DFT results

Calculations on a two-dimensional structure of ordered W0.5Mo0.5STe [Cm] (3 layers) with r2SCAN+D3(BJ) yield a harmonic average of the effective mass of holes over crystal directions of 2.547 m0.